* InGa₂Al₂Sb₅ in Cm: GGA-PBEsol cell length a 7.615 Å, unit cell dimension b 4.396 Å, lattice constant c 18.14 Å